First-principles data

Crystal, Symmetry, System, Theory, Remark, E_vac − E_F [eV]
SnCu2S3, -, "film with its surfaces parallel to the (010) planes, roughly 11 angstroms thick, using the ordered phase's crystallographic axes, outermost sulfur atoms replaced by tellurium", MS0, -, 4.03
BiSnSbTe4, -, "neutral Te on the Sb site (Te_Sb) in a sheet, supercell size: 28 atoms", HISS, doubtful, 4.88
NiPt2Mg, "I4/mmm, tetragonal", "(100) slab, 3.9 Å thick", DFT (r2SCAN), -, 4.23
Ni4Pt5, "I4/mmm, tetragonal", "(110) slab, 22.7 Å thick", DFT (r2SCAN), -, 5.34
TiAu2Al, Fm-3m, "(110) surface, 6.8 Å film", DFT (r2SCAN), -, 4.51
In3FeSc3Ge2, "P-62m, hexagonal", "(10-10) slab, 18.3 Å thick", DFT (LDA), -, 3.76
SnVSe4, "C2/m, monoclinic", "2D sheet, 2 ML", HSE06+D3(BJ), doubtful: this k-mesh is coarse for a metal, 6.09
AlBaGeF, "P4/nmm, tetragonal", "(101) slab, 15.5 Å thick", DFT (PBEsol), -, 2.30
Sn2HfSc3C2, "P3m1, trigonal", "(11-20) slab, 8.3 Å thick", DFT (r2SCAN), -, 3.32
ScZrZn2, -, "(010) film, about 14 Å thick ({110} on the underlying cubic axes), with Li for the outermost Sc", DFT (r2SCAN), -, 4.00
TaHfSe, "P4/nmm, tetragonal", "2D sheet, 1L", rev-vdW-DF2, -, 4.21
GaSc3O, -, "film with its surfaces parallel to the (110) planes, roughly 13 angstroms thick, using the ordered phase's crystallographic axes, outermost scandium atoms replaced by indium", hybrid DFT (HSE06), -, 4.03